Simulation summary

DFT-HSE06 predicts that ZnRu2As2 (P-4c2, No. 116) has a cell volume per atom of 15.1 Å^3/atom.
r2SCAN+rVV10 predicts that SnBaTl2Te4 (I-42m, No. 121) has a cell volume per atom of 35.1 Å^3/atom.